Calculated properties

DFT-PBEsol predicts that the ZnNiPtTi(100) surface (No. 119) (slab thickness = 5.7 Å) has a computed energy band gap of 0.00 eV.